First-principles data

Within PBEsol, a (100) slab of Zr₂PdH₂ (zirconium palladium hydride) in I4/mmm, #139 (4.7 Å thick layer) is found to have a surface energy of 1.94 J/m².